{"formula": "Al2MgO4 spinel", "sg": "Fd-3m, #227", "case": "-3% biaxial strain in the (001) plane", "xc": "PET-OMAD-S+D3(BJ) (machine-learned potential)", "strain energy [meV/atom]": 13.86, "mean biaxial stress (tension positive) [GPa]": -8.164}
{"formula": "α-Ti", "sg": "P63/mmc, #194", "case": "+3% biaxial strain in the (0001) plane, other dimensions held", "xc": "GFN1-xTB (tight binding)", "strain energy [meV/atom]": 40.18, "mean biaxial stress (tension positive) [GPa]": 9.275}
{"formula": "NaNCO", "sg": "R3m, #160", "case": "-1% biaxial strain in the (11-20) plane", "xc": "PET-OMat-S (machine-learned potential)", "strain energy [meV/atom]": 0.586, "mean biaxial stress (tension positive) [GPa]": -0.687}
{"formula": "AlGaN2", "sg": "P3m1, #156", "case": "+3% biaxial strain in the (0001) plane", "xc": "PET-OMAD-S (machine-learned potential)", "strain energy [meV/atom]": 25.04, "mean biaxial stress (tension positive) [GPa]": 11.56}
{"formula": "NbSiAs", "sg": "P4/nmm", "case": "-2.4% biaxial strain in the (001) plane", "xc": "PET-OMat-S (machine-learned potential)", "strain energy [meV/atom]": 19.54, "mean biaxial stress (tension positive) [GPa]": -8.463}
{"formula": "AuLaGe", "sg": "P63mc, #186", "case": "-0.75% biaxial strain in the (0001) plane", "xc": "PET-MAD-S 1.6 (machine-learned potential)", "remark": "doubtful", "strain energy [meV/atom]": 1.406, "mean biaxial stress (tension positive) [GPa]": -1.283}
{"formula": "TiSiO4", "sg": "I-4m2, #119", "case": "+2.4% uniaxial strain along [110]", "xc": "r2SCAN", "strain energy [meV/atom]": 4.274, "longitudinal stress in uniaxial tension (+) or compression (−) [GPa]": 5.884}
{"formula": "wurtzite AlN", "sg": "P63mc", "case": "-1% biaxial strain in the (0001) plane", "xc": "MEAM (force field)", "strain energy [meV/atom]": 2.386, "mean biaxial stress (tension positive) [GPa]": -3.730}
{"formula": "tetragonal PtS", "case": "+3% uniaxial strain along [001], other dimensions held", "xc": "PBEsol", "strain energy [meV/atom]": 15.69, "longitudinal stress in uniaxial tension (+) or compression (−) [GPa]": 9.105}
{"formula": "beta-Li3Sb", "case": "+1% uniaxial strain along [111]", "xc": "PBEsol", "strain energy [meV/atom]": 0.456, "longitudinal stress in uniaxial tension (+) or compression (−) [GPa]": 0.973}
{"formula": "zinc-blende GaAs", "sg": "F-43m", "case": "+1.5% shear strain between [110] and [001]", "xc": "GFN1-xTB (tight binding)", "strain energy [meV/atom]": 0.591, "shear stress [GPa]": 0.535}
{"formula": "α-quartz SiO2", "sg": "P3121, #152", "case": "+1.5% biaxial strain in the (0001) plane", "xc": "PBE+D3", "strain energy [meV/atom]": 1.707, "mean biaxial stress (tension positive) [GPa]": 1.429}
{"formula": "Al2InN3", "sg": "I-4m2, #119", "case": "-4.5% biaxial strain in the (001) plane", "xc": "PET-OMat-S (machine-learned potential)", "strain energy [meV/atom]": 37.23, "mean biaxial stress (tension positive) [GPa]": -11.43}
{"formula": "rocksalt SrS", "sg": "Fm-3m, #225", "case": "+3.6% uniaxial strain along [111]", "xc": "r2SCAN", "strain energy [meV/atom]": 7.472, "longitudinal stress in uniaxial tension (+) or compression (−) [GPa]": 2.654}
{"formula": "Al2BAs3", "sg": "I-4m2", "case": "-1% biaxial strain in the (110) plane", "xc": "PBEsol+D3(BJ)", "strain energy [meV/atom]": 1.696, "mean biaxial stress (tension positive) [GPa]": -1.434}
{"formula": "cubic Na2S", "case": "+3% biaxial strain in the (110) plane, other dimensions held", "xc": "PW91", "strain energy [meV/atom]": 6.877, "mean biaxial stress (tension positive) [GPa]": 1.801}